compound & space group & method & elongation of the equilibrium shape & flatness of the equilibrium shape & mean surface energy of the equilibrium shape [J/m²] & formation energy of a 5 nm particle [eV per atom] & sphericity of the equilibrium shape \\
\hline
Tl$_4$TeCl$_2$ & I$\bar{4}$2d & r2SCAN+rVV10 & 1 & 1.12 & 0.29 & -0.744 & 0.96 \\